Calculated properties

1. VCoB3 (Cmcm): r²SCAN magnetic moment per atom 0.0 Bohr magnetons per atom